{"compound": "alpha-quartz SiO2", "space_group": "P3_221", "system": "F-Hf pair (F(i)–Hf(Si)), total magnetic moment 1 μB for q = 0 and 0 μB for q = -1, metastable configuration at q = -1", "method": "DD-r²SCAN", "remark": "such values missed their lab check", "Franck–Condon energy E_FC in final charge state 0, from the ground-state geometry of initial charge state -1 [eV]": 1.81, "S (q = 0, from the q = -1 geometry)": 48, "accepting-mode phonon energy ħΩ for charge state 0, along the 0/-1 configuration coordinate [meV]": 33, "Franck–Condon energy E_FC in final charge state -1, from the ground-state geometry of initial charge state 0 [eV]": 2.12, "S (q = -1, from the q = 0 geometry)": 55, "accepting-mode phonon energy ħΩ for charge state -1, along the 0/-1 configuration coordinate [meV]": 34}
{"compound": "β-Ga2O3", "system": "Zn incorporated on the Ga sublattice (Zn(Ga)), Ga site type: 4 × O at mean 1.84 Å, spin polarization 1 μB at q = 0 and 0 μB at q = -1, metastable minimum used for q = -1", "method": "hybrid DFT (HSE06)", "remark": "such values missed their lab check", "Franck–Condon energy E_FC in final charge state 0, from the ground-state geometry of initial charge state -1 [eV]": 0.88, "S (q = 0, from the q = -1 geometry)": 23, "accepting-mode phonon energy ħΩ for charge state 0, along the 0/-1 configuration coordinate [meV]": 30, "Franck–Condon energy E_FC in final charge state -1, from the ground-state geometry of initial charge state 0 [eV]": 1.30, "S (q = -1, from the q = 0 geometry)": 31, "accepting-mode phonon energy ħΩ for charge state -1, along the 0/-1 configuration coordinate [meV]": 36}
{"compound": "β-Si3N4", "space_group": "P6_3/m", "system": "vacancy-O pair (V(N)–O(N)), first N site 3-coordinate by Si, mean 1.73 Å, second N site 3-coordinate by Si, mean 1.74 Å, spin-only moments 0 μB (charge 0) and 1 μB (charge -1), charge 0 in a higher-lying local minimum", "method": "DFT (r2SCAN)", "remark": "such values missed their lab check", "Franck–Condon energy E_FC in final charge state 0, from the ground-state geometry of initial charge state -1 [eV]": 0.93, "S (q = 0, from the q = -1 geometry)": 25, "accepting-mode phonon energy ħΩ for charge state 0, along the 0/-1 configuration coordinate [meV]": 30, "Franck–Condon energy E_FC in final charge state -1, from the ground-state geometry of initial charge state 0 [eV]": 1.23, "S (q = -1, from the q = 0 geometry)": 32, "accepting-mode phonon energy ħΩ for charge state -1, along the 0/-1 configuration coordinate [meV]": 34}
{"compound": "wurtzite AlN", "space_group": "P6_3mc", "system": "vacancy-Sc pair (V(Al)–Sc(Al)), total magnetic moment 2 μB for q = +1 and 3 μB for q = 0, metastable configuration at q = 0", "method": "DFT (r2SCAN)", "remark": "the spin is unsure; may be a broken-symmetry spin state; the pair isn't bound at some charges; such values missed their lab check", "Franck–Condon energy E_FC in final charge state +1, from the ground-state geometry of initial charge state 0 [eV]": 0.40, "S (q = +1, from the q = 0 geometry)": 6.4, "accepting-mode phonon energy ħΩ for charge state +1, along the +1/0 configuration coordinate [meV]": 44, "Franck–Condon energy E_FC in final charge state 0, from the ground-state geometry of initial charge state +1 [eV]": 0.40, "S (q = 0, from the q = +1 geometry)": 6.4, "accepting-mode phonon energy ħΩ for charge state 0, along the +1/0 configuration coordinate [meV]": 44}
{"compound": "alpha-Al2O3", "space_group": "R-3c", "system": "H-Mg pair (H(i)–Mg(Al)), total magnetic moment 0 μB for q = 0 and 1 μB for q = -1, metastable configuration at q = 0", "method": "hybrid DFT (HSE06)", "remark": "one charge is never the lowest (negative U); from an extrapolated curve; such values missed their lab check", "Franck–Condon energy E_FC in final charge state -1, from the ground-state geometry of initial charge state 0 [eV]": 4.38}
{"compound": "HfO2", "space_group": "Pca21", "system": "Mg on Hf's site, net spin 1 μB at charge +1 and 0 μB at charge 0, in a metastable form at charge 0", "method": "HISS", "remark": "the same atoms are lower as another defect; such values missed their lab check", "Franck–Condon energy E_FC in final charge state +1, from the ground-state geometry of initial charge state 0 [eV]": 1.50, "S (q = +1, from the q = 0 geometry)": 43, "accepting-mode phonon energy ħΩ for charge state +1, along the +1/0 configuration coordinate [meV]": 31, "Franck–Condon energy E_FC in final charge state 0, from the ground-state geometry of initial charge state +1 [eV]": 1.58, "S (q = 0, from the q = +1 geometry)": 41, "accepting-mode phonon energy ħΩ for charge state 0, along the +1/0 configuration coordinate [meV]": 34}
{"compound": "c-In2O3", "system": "Rh incorporated on the In sublattice (Rh(In)), 6-fold O-coordinated In site, mean distance 2.18 Å, total magnetic moment 1 μB for q = +1 and 0 μB for q = 0", "method": "hybrid DFT (HSE06)", "remark": "such values missed their lab check", "Franck–Condon energy E_FC in final charge state +1, from the ground-state geometry of initial charge state 0 [eV]": 0.66, "S (q = +1, from the q = 0 geometry)": 12, "accepting-mode phonon energy ħΩ for charge state +1, along the +1/0 configuration coordinate [meV]": 48, "Franck–Condon energy E_FC in final charge state 0, from the ground-state geometry of initial charge state +1 [eV]": 0.69, "S (q = 0, from the q = +1 geometry)": 13, "accepting-mode phonon energy ħΩ for charge state 0, along the +1/0 configuration coordinate [meV]": 47}
{"compound": "wurtzite GaN", "system": "vacancy-Mg pair (V(Ga)–Mg(Ga)), total magnetic moment 3 μB for q = -1 and 2 μB for q = -2", "method": "HISS", "remark": "the spin is unsure; the pair isn't bound at some charges; such values missed their lab check", "Franck–Condon energy E_FC in final charge state -1, from the ground-state geometry of initial charge state -2 [eV]": 0.68, "S (q = -1, from the q = -2 geometry)": 16, "accepting-mode phonon energy ħΩ for charge state -1, along the -1/-2 configuration coordinate [meV]": 37, "Franck–Condon energy E_FC in final charge state -2, from the ground-state geometry of initial charge state -1 [eV]": 0.72, "S (q = -2, from the q = -1 geometry)": 16, "accepting-mode phonon energy ħΩ for charge state -2, along the -1/-2 configuration coordinate [meV]": 39}
{"compound": "4H-SiC", "space_group": "P63mc", "system": "Si on C's site next to interstitial O, on the hexagonal site of C, net spin 0 μB at charge +2 and 1 μB at charge +1, in a metastable form at charge +1", "method": "HISS", "remark": "one charge is never the lowest (negative U); such values missed their lab check", "Franck–Condon energy E_FC in final charge state +2, from the ground-state geometry of initial charge state +1 [eV]": 1.49, "S (q = +2, from the q = +1 geometry)": 33, "accepting-mode phonon energy ħΩ for charge state +2, along the +2/+1 configuration coordinate [meV]": 43, "Franck–Condon energy E_FC in final charge state +1, from the ground-state geometry of initial charge state +2 [eV]": 0.96, "S (q = +1, from the q = +2 geometry)": 25, "accepting-mode phonon energy ħΩ for charge state +1, along the +2/+1 configuration coordinate [meV]": 35}
{"compound": "diamond cubic Si", "space_group": "Fd-3m", "system": "Ga on Si's site next to interstitial Ni, net spin 1 μB at charge 0 and 0 μB at charge -1", "method": "DFT (r2SCAN)", "remark": "such values missed their lab check", "Franck–Condon energy E_FC in final charge state 0, from the ground-state geometry of initial charge state -1 [eV]": 0.08, "S (q = 0, from the q = -1 geometry)": 5.6, "accepting-mode phonon energy ħΩ for charge state 0, along the 0/-1 configuration coordinate [meV]": 14, "Franck–Condon energy E_FC in final charge state -1, from the ground-state geometry of initial charge state 0 [eV]": 0.08, "S (q = -1, from the q = 0 geometry)": 5.8, "accepting-mode phonon energy ħΩ for charge state -1, along the 0/-1 configuration coordinate [meV]": 14}
{"compound": "HfZrO4", "space_group": "Pc", "system": "H-vacancy pair (H(i)–V(O)), O site, 2 Hf + 1 Zr neighbours at a mean 2.11 Å, net moment 0 μB at charge +3 and 1 μB at charge +2", "method": "DD-r²SCAN", "remark": "one charge is never the lowest (negative U); the pair isn't bound at some charges; such values missed their lab check", "Franck–Condon energy E_FC in final charge state +3, from the ground-state geometry of initial charge state +2 [eV]": 1.23, "S (q = +3, from the q = +2 geometry)": 41, "accepting-mode phonon energy ħΩ for charge state +3, along the +3/+2 configuration coordinate [meV]": 25, "Franck–Condon energy E_FC in final charge state +2, from the ground-state geometry of initial charge state +3 [eV]": 1.22, "S (q = +2, from the q = +3 geometry)": 40, "accepting-mode phonon energy ħΩ for charge state +2, along the +3/+2 configuration coordinate [meV]": 26}
{"compound": "monoclinic ZrO2", "space_group": "P2_1/c", "system": "Ir incorporated on the Zr sublattice (Ir(Zr)), total magnetic moment 1 μB for q = -2 and 0 μB for q = -3", "method": "DD-r²SCAN", "remark": "one charge is never the lowest (negative U); such values missed their lab check", "Franck–Condon energy E_FC in final charge state -2, from the ground-state geometry of initial charge state -3 [eV]": 0.89, "S (q = -2, from the q = -3 geometry)": 27, "accepting-mode phonon energy ħΩ for charge state -2, along the -2/-3 configuration coordinate [meV]": 26, "Franck–Condon energy E_FC in final charge state -3, from the ground-state geometry of initial charge state -2 [eV]": 0.97, "S (q = -3, from the q = -2 geometry)": 26, "accepting-mode phonon energy ħΩ for charge state -3, along the -2/-3 configuration coordinate [meV]": 31}
{"compound": "Ge-I", "system": "N-C pair (N(Ge)–C(Ge)), total magnetic moment 0 μB for q = -1 and 1 μB for q = -2, metastable configuration at q = -1", "method": "HISS", "remark": "it has rearranged away from the named sites; one charge is never the lowest (negative U); such values missed their lab check", "Franck–Condon energy E_FC in final charge state -1, from the ground-state geometry of initial charge state -2 [eV]": 0.11, "S (q = -1, from the q = -2 geometry)": 11, "accepting-mode phonon energy ħΩ for charge state -1, along the -1/-2 configuration coordinate [meV]": 10, "Franck–Condon energy E_FC in final charge state -2, from the ground-state geometry of initial charge state -1 [eV]": 0.13, "S (q = -2, from the q = -1 geometry)": 12, "accepting-mode phonon energy ħΩ for charge state -2, along the -1/-2 configuration coordinate [meV]": 11}
{"compound": "wurtzite BeO", "space_group": "P6_3mc", "system": "F incorporated on the O sublattice (F(O)), total magnetic moment 1 μB for q = 0 and 0 μB for q = -1", "method": "HISS", "remark": "one charge is never the lowest (negative U); such values missed their lab check", "Franck–Condon energy E_FC in final charge state 0, from the ground-state geometry of initial charge state -1 [eV]": 2.61, "S (q = 0, from the q = -1 geometry)": 45, "accepting-mode phonon energy ħΩ for charge state 0, along the 0/-1 configuration coordinate [meV]": 53, "Franck–Condon energy E_FC in final charge state -1, from the ground-state geometry of initial charge state 0 [eV]": 2.36, "S (q = -1, from the q = 0 geometry)": 36, "accepting-mode phonon energy ħΩ for charge state -1, along the 0/-1 configuration coordinate [meV]": 61}
{"compound": "rutile SnO2", "space_group": "P42/mnm", "system": "Fe on Sn's site, net spin 4 μB at charge 0 and 5 μB at charge -1", "method": "DD-r²SCAN", "remark": "such values missed their lab check", "Franck–Condon energy E_FC in final charge state 0, from the ground-state geometry of initial charge state -1 [eV]": 0.79, "S (q = 0, from the q = -1 geometry)": 15, "accepting-mode phonon energy ħΩ for charge state 0, along the 0/-1 configuration coordinate [meV]": 44, "Franck–Condon energy E_FC in final charge state -1, from the ground-state geometry of initial charge state 0 [eV]": 1.01, "S (q = -1, from the q = 0 geometry)": 18, "accepting-mode phonon energy ħΩ for charge state -1, along the 0/-1 configuration coordinate [meV]": 49}
{"compound": "rutile TiO2", "space_group": "P42/mnm", "system": "Y on Ti's site, net spin 1 μB at charge 0 and 0 μB at charge -1", "method": "HISS", "remark": "depends on the cell's size; from an extrapolated curve; such values missed their lab check", "Franck–Condon energy E_FC in final charge state 0, from the ground-state geometry of initial charge state -1 [eV]": 1.49, "S (q = 0, from the q = -1 geometry)": 35}